First-principles data

r2SCAN+rVV10 predicts that Rb2FeBr5 (rubidium iron bromide) (space group P4/mmm, no. 123) has a largest local moment of 3.87 μ_B, a magnetization of 0.00 T and a magnetic energy difference ΔE = E_other − E_FM (lowest-energy other order) of -162 meV per magnetic atom.
r2SCAN meta-GGA gives OsK2SbO6 (space group Imma, no. 74) an E_form of -1.58 eV atom⁻¹.
r2SCAN+U predicts that LiCa4MnRu2O12 (space group P21/c) has a mean atomic volume of 11.0 Å³ per atom.
HSE06 hybrid DFT gives Li5SeS2 (space group P3m1) a computed E_g^dir of 1.94 eV.